[r2SCAN+rVV10] otherwise H-covered Si(001)-2×1, reaction B2H6(g) → BH3* + BH3(g) (dissociative adsorption; one BH3 stays on the C atom) at the two atoms of one dimer (bare Si and bare C), 2.36 nm² cell (remark: the saddle covers only part of the step): TS distance between the B and C atoms that become bonded = 2.47 angstrom, transition-state interatomic distance of the B–B bond broken in the reaction = 1.78 angstrom, R(B-H) in the transition-state geometry, shorter of the two bonds broken = 1.32 angstrom, transition-state interatomic distance of the B–H bond broken in the reaction, larger of two values = 1.46 angstrom, lower limit of the transition-state imaginary frequency = 228 1/cm